Relaxed structures from a DFT study of interstitial H near the interface of amorphous HfO2 on amorphous Al2O3

They can include metastable forms and reference structures, such as a clean host or a free molecule. Learned potentials proposed many of the starting structures, and made any amorphous part.

A periodic cell (Al52HHf40O158, charge +1), relaxed in r2SCAN:
251
Lattice="11 0 0 0 11 0 0 0 23.3476" pbc="T T T"
Al 3.301 7.16 -0.001
O 0.743 4.509 0.13
Hf 0.05 6.547 0.222
Hf 1.195 9.485 0.32
Hf 4.691 2.326 0.435
O 2.424 0.156 0.54
O 9.662 3.075 0.494
O 3.753 5.452 0.515
O 7.1 7.254 0.649
Hf 8.158 1.836 0.808
Hf 4.512 10.002 0.944
O 1.745 7.59 1.148
O 10.055 8.228 1.147
Hf 8.06 8.944 1.09
O 4.41 7.848 1.306
O 8.588 10.981 1.496
O 7.492 4.97 1.574
O 0.967 1.91 1.665
Hf 5.362 5.833 1.815
O 6.307 9.837 1.788
O 4.389 1.198 2.011
O 5.073 3.782 1.954
O 10.194 5.637 2.016
Hf 0.018 3.729 2.098
O 0.947 9.789 2.371
O 7.051 1.769 2.63
Hf 2.352 0.725 2.747
O 3.49 9.966 2.669
O 1.633 4.342 2.97
Hf 2.891 8.041 3.032
Hf 10.68 8.269 3.128
O 8.419 9.012 3.168
Hf 8.431 5.253 3.31
O 3.878 6.304 3.277
Hf 7.362 10.889 3.364
O 9.51 3.454 3.505
O 6.593 6.432 3.491
Hf 5.26 2.647 3.658
O 1.212 7.091 3.654
O 3.461 1.836 4.139
O 9.408 6.945 4.169
O 1.241 0.865 4.436
O 7.06 3.979 4.366
Hf 2.489 5.223 4.444
O 8.937 0.538 4.496
O 4.459 4.268 4.582
Hf 7.429 7.923 4.721
O 6.326 9.724 4.724
O 10.768 9.124 4.941
O 3.173 8.5 4.955
Hf 8.366 2.489 5.05
O 6.42 1.56 5.153
Hf 10.749 0.079 5.47
O 1.941 3.576 5.565
Hf 5.78 5.492 5.591
O 7.761 6.053 5.757
O 5.669 7.509 5.809
O 1.299 6.105 6.021
Hf 4.616 9.271 5.996
O 4.139 0.259 6.082
Hf 2.591 1.621 6.069
O 10.04 5.075 6.117
Hf 10.45 7.174 6.08
O 10.273 2.076 6.17
O 8.55 8.595 6.213
O 3.787 5.708 6.576
H 3.526 4.77 6.677
O 1.389 0.005 6.813
O 8.089 3.162 6.909
O 4.369 2.868 7.041
Hf 0.624 4.115 6.99
Hf 5.612 1.246 7.202
O 0.81 8.249 7.321
O 9.867 10.638 7.392
O 7.691 0.816 7.512
O 6.283 5.004 7.514
Hf 8.42 5.095 7.505
Hf 7.897 9.829 7.583
Hf 2.387 7.054 7.69
O 5.856 10.079 7.668
O 1.607 2.412 7.809
O 3.685 8.658 7.813
O 9.563 6.906 7.867
Hf 9.394 1.799 8.078
O 1.584 5.261 8.335
O 10.065 3.808 8.416
Hf 0.599 9.996 8.391
O 3.885 0.759 8.653
Hf 4.982 4.035 8.744
O 6.031 2.313 8.97
O 10.98 0.828 9.363
O 4.204 5.891 9.419
O 8.385 9.242 9.367
Hf 4.288 9.881 9.404
Hf 2.255 1.668 9.597
O 8.359 5.464 9.556
O 3.216 3.514 9.66
O 2.125 10.338 9.735
O 2.075 7.281 9.775
Hf 9.418 7.328 9.875
O 10.952 8.718 9.927
O 8.862 2.186 10
O 5.829 8.435 10.022
Hf 2.224 5.245 10.26
O 5.839 10.899 10.435
O 0.811 3.821 10.548
Hf 9.6 4.055 10.53
O 5.665 3.951 10.827
Hf 5.658 1.838 10.917
Hf 4.657 7.101 10.942
O 10.513 6.055 11.013
Hf 7.271 9.604 11.083
O 3.754 1.513 11.232
O 3.61 8.869 11.166
Hf 10.201 0.859 11.302
Hf 1.498 8.885 11.332
O 8.395 7.873 11.512
O 1.317 1.46 11.556
O 8.241 0.289 11.772
O 3.186 6 11.978
O 10.203 2.706 12.111
O 8.291 4.412 12.082
Al 6.562 4.692 12.11
O 6.214 6.447 12.068
O 0.003 10.129 12.1
Al 0.91 3.19 12.213
Al 2.77 1.212 12.711
O 6.502 2.092 12.738
Al 10.754 6.27 12.772
O 1.111 7.462 12.817
Al 7.532 7.319 13.007
O 6.84 9.078 13.008
O 0.667 4.781 13.1
O 2.152 10.462 13.205
Al 8.14 1.322 13.359
O 2.27 2.91 13.353
O 4.291 0.629 13.613
O 9.089 6.332 13.578
Al 2.734 6.623 13.616
O 9.845 0.727 13.677
O 6.607 4.558 13.896
Al 0.362 10.667 13.875
Al 8.401 4.527 14.012
O 3.566 8.195 13.971
Al 5.644 1.534 14.216
O 8.658 2.792 14.319
Al 3.603 10.02 14.252
O 7.037 0.458 14.547
O 4.386 5.847 14.454
Al 1.539 4.101 14.673
Al 6.841 9.691 14.68
O 6.766 7.292 14.752
O 0.888 1.2 14.883
Al 10.249 2.109 14.923
Al 4.904 7.512 15.009
Al 5.382 4.59 15.143
O 1.964 5.854 15.067
O 10.844 9.626 15.207
O 10.85 3.811 15.341
O 5.184 9.486 15.302
O 5.224 2.771 15.423
O 8.242 9.165 15.622
O 8.442 5.192 15.808
O 3.113 10.843 15.763
Al 8.221 7.292 15.903
Al 2.214 1.361 16.032
O 2.422 3.212 15.981
O 9.994 7.068 16.215
O 9.678 1.202 16.333
Al 10.27 5.184 16.44
Al 9.333 10.405 16.36
Al 0.07 8.444 16.499
O 4.293 7.31 16.668
Al 2.319 6.268 16.808
O 5.858 4.888 16.883
Al 4.348 10.306 17.004
O 1.638 7.922 17.148
Al 5.531 2.375 17.192
Al 7.642 4.665 17.336
O 0.762 5.495 17.343
O 5.354 0.694 17.408
O 7.269 2.848 17.37
O 7.356 7.163 17.484
Al 8.54 1.653 17.57
O 10.359 9.68 17.633
O 8.03 10.976 17.611
O 2.521 1.56 17.739
Al 2.554 3.398 17.775
Al 5.606 7.607 17.801
O 9.616 4.391 17.95
O 3.213 5.172 17.913
O 5.505 9.317 18.015
O 2.954 10.079 18.186
O 4.43 3.159 18.426
Al 4.925 4.974 18.464
Al 2.119 8.665 18.68
Al 6.824 10.294 18.667
O 1.187 3.533 18.946
Al 0.186 5.03 19.013
O 9.145 2.062 19.146
O 7.627 5.133 19.074
Al 2.697 0.513 19.241
O 5.331 6.584 19.177
Al 10.698 10.376 19.232
Al 7.993 7.001 19.274
O 0.864 0.636 19.532
O 9.706 6.938 19.518
O 7.601 8.89 19.499
Al 8.833 3.854 19.591
O 0.697 9.001 19.686
O 1.114 6.266 19.945
O 3.074 7.921 19.927
O 6.706 0.448 20.099
Al 1.007 2.297 20.194
O 2.76 1.987 20.296
O 5.369 4.445 20.277
Al 3.985 3.213 20.383
Al 0.005 7.57 20.449
O 9.46 10.785 20.396
Al 8.274 1.286 20.538
O 10.286 4.249 20.539
O 3.799 10.649 20.524
Al 2.691 6.313 20.757
O 7.867 3.061 20.887
Al 5.724 6.106 20.986
O 7.263 7.002 21.018
O 2.988 4.537 21.108
Al 3.986 8.898 21.131
Al 7.239 8.747 21.211
Al 5.288 0.331 21.261
O 5.078 2.261 21.423
Al 6.395 3.507 21.644
O 5.657 9.394 21.59
O 4.322 6.979 21.715
O 0.472 2.405 21.901
Al 9.546 10.627 22.139
O 0.077 8.101 22.168
O 8.472 1.005 22.32
Al 10.372 3.87 22.327
O 6.378 5.115 22.426
O 1.933 6.346 22.407
O 8.391 9.309 22.444
O 9.438 5.548 22.716
O 3.097 8.973 22.758
Al 2.5 4.567 22.881
O 0.079 10.958 22.902
O 5.17 0.431 23.043
O 2.815 2.805 23.227
Al 1.346 1.542 23.271
O 6.628 2.744 23.305
Al 7.774 5.746 23.319

A periodic cell (Al52HHf40O158, charge +1), relaxed in r2SCAN:
251
Lattice="11 0 0 0 11 0 0 0 23.3476" pbc="T T T"
Al 3.326 7.135 0.006
O 0.76 4.501 0.137
Hf 0.07 6.54 0.205
Hf 1.19 9.48 0.337
Hf 4.685 2.3 0.444
O 2.414 0.155 0.529
O 9.669 3.082 0.504
O 3.769 5.424 0.525
O 7.144 7.25 0.618
Hf 8.168 1.85 0.803
Hf 4.528 9.971 0.926
O 10.099 8.236 1.121
Hf 8.104 8.923 1.059
O 1.754 7.584 1.175
O 4.441 7.781 1.327
O 8.601 10.985 1.46
O 7.497 4.969 1.576
O 0.978 1.919 1.669
O 6.332 9.799 1.741
Hf 5.391 5.801 1.827
O 4.404 1.155 2.015
O 5.064 3.759 2.003
O 10.243 5.685 2.026
Hf 0.083 3.765 2.134
O 0.902 9.817 2.36
O 7.056 1.749 2.648
O 3.461 9.908 2.606
Hf 2.317 0.672 2.73
O 1.666 4.365 3.034
Hf 2.969 7.958 3.04
Hf 10.741 8.186 3.105
O 8.462 9.002 3.133
Hf 8.436 5.25 3.327
Hf 7.401 10.852 3.3
O 3.987 6.229 3.381
O 9.542 3.472 3.512
O 6.612 6.465 3.486
Hf 5.253 2.572 3.652
O 1.29 7.068 3.692
O 3.428 1.78 4.127
O 9.432 6.937 4.184
O 7.087 3.987 4.328
O 1.19 0.825 4.421
O 8.902 0.531 4.502
Hf 2.545 5.189 4.597
O 4.476 4.127 4.75
Hf 7.471 7.953 4.707
O 6.341 9.77 4.673
O 3.212 8.561 4.911
O 10.801 9.079 4.914
Hf 8.36 2.503 5.045
O 6.375 1.64 5.235
Hf 10.694 0.023 5.452
O 1.886 3.519 5.576
Hf 5.698 5.621 5.575
O 7.732 6.083 5.758
O 5.764 7.636 5.854
Hf 2.482 1.544 6.032
O 1.28 6.058 6.049
Hf 4.618 9.314 5.991
O 4.124 0.294 6.1
H 4.341 3.43 6.136
O 10.027 5.079 6.137
Hf 10.475 7.185 6.104
O 10.25 2.041 6.156
O 8.591 8.637 6.187
O 3.784 5.935 6.414
O 1.354 10.963 6.785
O 8.092 3.17 6.908
O 4.279 2.894 6.985
Hf 0.623 4.14 7.026
Hf 5.646 1.221 7.216
O 0.872 8.211 7.321
O 6.22 4.996 7.447
O 9.872 10.606 7.397
O 7.704 0.81 7.528
Hf 8.388 5.104 7.472
Hf 2.52 6.987 7.632
Hf 7.905 9.821 7.581
O 5.86 10.129 7.655
O 1.561 2.391 7.811
O 3.671 8.726 7.808
O 9.534 6.936 7.862
Hf 9.418 1.794 8.071
O 10.063 3.802 8.417
O 1.508 5.351 8.394
Hf 0.611 9.941 8.383
O 3.871 0.825 8.647
Hf 4.94 4.14 8.758
O 5.971 2.381 8.91
O 4.151 5.961 9.343
O 10.954 0.81 9.363
O 8.371 9.239 9.37
Hf 4.25 9.94 9.399
O 8.334 5.465 9.527
Hf 2.208 1.694 9.602
O 3.183 3.557 9.631
O 2.111 10.371 9.722
O 2.213 7.337 9.924
Hf 9.406 7.327 9.87
O 10.966 8.685 9.924
O 8.824 2.188 9.982
O 5.766 8.474 10.007
Hf 2.167 5.264 10.293
O 5.843 10.951 10.388
O 0.794 3.791 10.539
Hf 9.56 4.048 10.513
O 5.631 4.006 10.78
Hf 5.616 1.878 10.871
Hf 4.521 7.186 10.917
O 10.514 6.042 10.995
Hf 7.231 9.609 11.067
O 3.722 1.546 11.231
O 3.616 9.005 11.234
Hf 10.168 0.849 11.291
Hf 1.501 8.906 11.365
O 8.355 7.87 11.493
O 1.281 1.452 11.564
O 8.217 0.284 11.761
O 8.237 4.439 12.046
O 3.193 5.952 12.008
O 6.127 6.504 12.036
O 10.158 2.707 12.095
Al 6.51 4.763 12.074
O 10.96 10.124 12.096
Al 0.867 3.182 12.213
Al 2.736 1.217 12.71
O 6.456 2.095 12.696
Al 10.731 6.272 12.762
O 1.099 7.455 12.815
Al 7.476 7.333 12.984
O 6.813 9.096 12.995
O 0.634 4.777 13.089
O 2.112 10.458 13.199
Al 8.106 1.334 13.332
O 2.233 2.91 13.35
O 4.246 0.635 13.615
O 9.058 6.337 13.556
Al 2.729 6.604 13.629
O 9.81 0.736 13.668
O 6.568 4.588 13.859
Al 0.324 10.673 13.87
Al 8.361 4.542 13.98
O 3.537 8.193 13.97
Al 5.608 1.548 14.188
Al 3.568 10.019 14.244
O 8.622 2.808 14.291
O 7.003 0.476 14.523
O 4.356 5.861 14.475
Al 1.511 4.09 14.67
O 6.74 7.298 14.737
Al 6.817 9.711 14.666
O 0.855 1.201 14.878
Al 10.212 2.115 14.91
Al 4.882 7.527 15.011
Al 5.366 4.605 15.131
O 1.931 5.842 15.067
O 10.813 9.63 15.202
O 10.822 3.809 15.335
O 5.16 9.495 15.29
O 5.205 2.792 15.394
O 8.214 9.173 15.608
O 8.414 5.197 15.79
O 3.069 10.822 15.76
Al 8.198 7.295 15.884
Al 2.183 1.349 16.03
O 2.396 3.202 15.978
O 9.972 7.071 16.201
O 9.642 1.206 16.317
Al 9.311 10.407 16.348
Al 10.242 5.183 16.43
Al 0.049 8.446 16.494
O 4.285 7.335 16.674
Al 2.28 6.259 16.805
O 5.841 4.892 16.874
Al 4.334 10.303 16.988
O 1.618 7.919 17.143
Al 5.505 2.388 17.163
Al 7.626 4.662 17.325
O 0.728 5.496 17.345
O 5.312 0.712 17.352
O 7.243 2.85 17.354
O 7.348 7.167 17.476
Al 8.509 1.653 17.558
O 10.337 9.685 17.625
O 8.008 10.975 17.602
O 2.494 1.552 17.736
Al 2.534 3.391 17.77
Al 5.601 7.617 17.801
O 9.586 4.383 17.934
O 3.192 5.174 17.901
O 5.506 9.33 18.014
O 2.953 10.072 18.187
O 4.41 3.163 18.415
Al 4.904 4.979 18.452
Al 2.115 8.657 18.675
Al 6.839 10.272 18.677
O 1.17 3.535 18.944
Al 0.161 5.034 19.017
O 9.121 2.061 19.131
O 7.61 5.131 19.066
Al 2.688 0.506 19.237
O 5.318 6.585 19.172
Al 10.688 10.376 19.222
Al 7.997 6.988 19.26
O 0.856 0.631 19.536
O 9.715 6.904 19.501
O 7.62 8.877 19.497
Al 8.815 3.849 19.583
O 0.682 8.994 19.667
O 3.06 7.918 19.937
O 1.112 6.252 19.954
O 6.698 0.437 20.093
Al 1.003 2.296 20.19
O 2.756 1.983 20.286
O 5.36 4.44 20.271
Al 3.982 3.208 20.375
Al 0.005 7.562 20.438
O 9.451 10.794 20.386
Al 8.262 1.288 20.528
O 10.268 4.235 20.537
O 3.788 10.639 20.53
Al 2.69 6.304 20.761
O 7.846 3.056 20.877
Al 5.729 6.097 20.976
O 7.268 6.992 21.004
O 2.984 4.527 21.109
Al 3.985 8.887 21.135
Al 7.245 8.735 21.207
Al 5.279 0.325 21.253
O 5.073 2.253 21.419
Al 6.383 3.501 21.645
O 5.661 9.383 21.583
O 4.329 6.966 21.713
O 0.474 2.405 21.899
Al 9.549 10.643 22.129
O 0.096 8.087 22.152
O 8.473 1.021 22.313
Al 10.377 3.862 22.334
O 6.388 5.109 22.42
O 1.953 6.339 22.42
O 8.409 9.31 22.419
O 9.454 5.538 22.716
O 3.126 8.953 22.785
Al 2.512 4.552 22.884
O 0.083 10.953 22.893
O 5.158 0.421 23.034
O 2.82 2.79 23.226
Al 1.339 1.539 23.271
O 6.614 2.743 23.316
Al 7.79 5.73 23.312

A periodic cell (Al52HHf40O158, charge -1), relaxed in r2SCAN:
251
Lattice="11 0 0 0 11 0 0 0 23.3476" pbc="T T T"
Al 7.774 5.608 0.003
O 0.747 4.456 0.14
Al 3.284 7.09 0.135
Hf 0.019 6.484 0.279
Hf 4.674 2.162 0.436
Hf 1.11 9.399 0.388
O 9.735 3.003 0.492
O 7.354 7.215 0.529
O 2.356 0.081 0.586
O 3.664 5.376 0.644
Hf 8.151 1.876 0.813
Hf 8.011 8.947 1.024
O 10.039 8.277 1.132
Hf 4.43 9.888 1.068
O 1.663 7.527 1.258
O 8.568 0.017 1.459
O 7.697 4.667 1.491
O 4.329 7.737 1.498
O 0.919 1.861 1.659
O 6.281 9.805 1.732
O 5.027 3.613 1.919
O 10.229 5.611 2.018
O 4.376 1.042 2.068
Hf 0.03 3.713 2.139
Hf 4.848 5.657 2.331
O 0.841 9.736 2.429
O 6.944 1.733 2.526
Hf 2.304 0.727 2.707
O 3.349 9.909 2.746
O 1.717 4.296 2.871
Hf 8.35 5.193 3.242
Hf 10.342 8.406 3.171
O 8.314 9.042 3.15
O 6.535 6.378 3.279
Hf 2.538 8.088 3.265
Hf 7.282 10.893 3.365
O 9.523 3.431 3.546
O 3.378 6.322 3.513
Hf 5.319 2.585 3.644
O 3.282 2.15 3.997
O 0.805 7.288 3.969
O 9.202 6.935 4.079
O 4.65 4.475 4.246
O 7.053 3.872 4.317
O 8.95 0.525 4.384
O 1.203 0.722 4.387
O 6.093 9.664 4.514
Hf 2.586 4.603 4.595
Hf 7.266 7.831 4.667
O 6.511 1.392 5.007
Hf 8.396 2.468 5.053
O 3.013 8.67 5.104
O 10.523 9.123 5.09
O 1.164 3.339 5.322
Hf 10.651 0.062 5.489
O 7.678 5.992 5.711
O 5.499 7.426 5.704
Hf 2.387 1.646 5.898
Hf 5.776 5.311 5.862
O 4.114 0.462 5.995
H 3.256 3.395 6.045
O 1.687 5.92 6.035
Hf 10.928 7.169 5.952
Hf 4.618 9.348 5.95
O 10.172 1.948 6.184
O 10.229 5.254 6.156
O 8.115 8.769 6.153
O 5.329 3.318 6.693
O 1.345 0.025 6.786
O 8.2 3.334 6.857
O 4.05 5.53 6.989
Hf 0.726 4.197 7.088
Hf 5.649 1.394 7.155
O 1.094 8.173 7.313
O 9.867 10.581 7.44
O 7.696 0.921 7.456
Hf 8.576 5.29 7.478
Hf 7.873 9.904 7.633
O 5.83 10.197 7.607
Hf 2.775 6.931 7.747
O 1.672 2.471 7.756
O 9.62 7.157 7.761
O 6.546 5.363 7.853
O 3.78 8.728 7.868
Hf 9.398 1.867 8.081
Hf 0.675 9.943 8.331
O 10.158 3.844 8.403
O 1.491 5.504 8.498
O 3.934 0.945 8.584
Hf 5.051 4.287 8.63
O 5.997 2.45 8.922
O 10.994 0.88 9.328
O 4.16 6.043 9.446
O 8.428 9.281 9.414
Hf 4.332 10.044 9.37
O 8.569 5.573 9.545
Hf 2.268 1.767 9.577
O 3.274 3.621 9.591
O 2.176 10.442 9.666
Hf 9.514 7.417 9.823
O 0.078 8.742 9.92
O 8.868 2.28 9.997
O 5.802 8.544 10.03
O 2.329 7.416 10.069
Hf 2.251 5.292 10.348
O 5.937 0.036 10.356
O 0.89 3.775 10.535
Hf 9.661 4.121 10.522
Hf 5.627 1.983 10.833
O 5.686 4.077 10.786
O 10.647 6.098 10.999
Hf 4.528 7.3 10.98
Hf 7.283 9.648 11.068
O 3.742 1.559 11.208
Hf 10.228 0.885 11.258
O 3.687 9.16 11.264
Hf 1.582 8.973 11.377
O 8.451 7.914 11.494
O 1.324 1.458 11.56
O 8.29 0.32 11.747
O 8.3 4.495 12.033
O 6.184 6.577 12.046
O 10.22 2.73 12.11
Al 6.565 4.84 12.051
O 3.258 5.965 12.065
O 10.991 10.161 12.093
Al 0.925 3.187 12.215
Al 2.776 1.219 12.693
O 6.497 2.101 12.675
Al 10.806 6.315 12.759
O 1.165 7.506 12.858
Al 7.558 7.377 12.97
O 6.885 9.13 13.006
O 0.702 4.798 13.082
O 2.142 10.469 13.199
Al 8.142 1.355 13.306
O 2.282 2.91 13.354
O 4.272 0.65 13.62
O 9.128 6.363 13.564
O 9.827 0.743 13.691
Al 2.762 6.624 13.655
O 6.613 4.623 13.836
Al 0.34 10.687 13.863
Al 8.406 4.569 13.957
O 3.601 8.207 13.954
Al 5.647 1.565 14.161
Al 3.606 10.028 14.234
O 8.654 2.832 14.276
O 7.042 0.501 14.517
O 4.39 5.882 14.502
Al 1.549 4.088 14.67
O 6.787 7.312 14.733
Al 6.86 9.74 14.671
O 0.879 1.208 14.871
Al 10.232 2.124 14.903
Al 4.937 7.544 15.016
Al 5.414 4.624 15.112
O 1.958 5.842 15.086
O 10.849 9.639 15.208
O 10.854 3.819 15.326
O 5.203 9.511 15.284
O 5.238 2.821 15.352
O 8.249 9.183 15.613
O 8.434 5.205 15.782
O 3.069 10.781 15.757
Al 8.223 7.302 15.888
Al 2.204 1.324 16.024
O 2.418 3.183 15.979
O 9.995 7.076 16.209
O 9.665 1.214 16.317
Al 9.348 10.415 16.343
Al 10.25 5.175 16.43
Al 0.075 8.449 16.5
O 4.334 7.378 16.676
Al 2.26 6.239 16.827
O 5.859 4.887 16.867
Al 4.358 10.28 16.982
Al 5.507 2.396 17.122
O 1.634 7.906 17.165
O 5.286 0.727 17.257
O 7.25 2.836 17.334
Al 7.643 4.646 17.312
O 0.715 5.497 17.367
Al 8.518 1.646 17.549
O 7.375 7.161 17.482
O 10.356 9.68 17.628
O 8.023 10.968 17.593
O 2.476 1.516 17.733
Al 2.549 3.359 17.773
Al 5.63 7.618 17.823
O 9.575 4.348 17.91
O 3.194 5.163 17.889
O 5.558 9.342 18.026
O 2.981 10.034 18.196
O 4.405 3.145 18.374
Al 4.903 4.965 18.446
Al 2.135 8.628 18.711
Al 6.916 10.223 18.704
O 1.17 3.523 18.93
Al 0.152 5.029 19.042
O 9.137 2.029 19.12
O 7.614 5.105 19.052
Al 2.682 0.47 19.242
O 5.313 6.569 19.17
Al 10.69 10.34 19.241
Al 8.031 6.943 19.262
O 0.855 0.596 19.534
O 9.758 6.816 19.504
O 7.718 8.846 19.491
Al 8.807 3.813 19.569
O 0.674 8.947 19.679
O 1.13 6.204 20.004
O 3.05 7.878 19.987
O 6.699 0.389 20.092
Al 0.986 2.276 20.172
O 5.314 4.412 20.248
O 2.742 1.966 20.253
Al 3.959 3.182 20.392
O 9.455 10.782 20.389
Al 8.254 1.267 20.52
O 10.265 4.171 20.521
Al 0.018 7.513 20.482
O 3.729 10.591 20.566
O 7.792 3.013 20.805
Al 2.694 6.269 20.85
Al 5.731 6.061 20.991
O 7.261 6.966 20.952
O 2.973 4.48 21.176
Al 7.26 8.693 21.191
Al 3.961 8.834 21.201
Al 5.254 0.246 21.256
O 5.046 2.179 21.387
O 5.66 9.325 21.487
Al 6.355 3.44 21.623
O 4.322 6.907 21.767
O 0.482 2.363 21.883
Al 9.531 10.66 22.14
O 0.077 8.054 22.189
O 8.493 1.054 22.297
Al 10.39 3.831 22.337
O 6.431 5.044 22.348
O 8.371 9.351 22.396
O 1.937 6.315 22.483
O 9.461 5.466 22.695
Al 2.488 4.492 22.947
O 3.099 8.885 22.856
O 0.074 10.919 22.899
O 5.055 0.277 23.036
O 6.567 2.636 23.245
Al 1.29 1.467 23.27
O 2.81 2.71 23.252
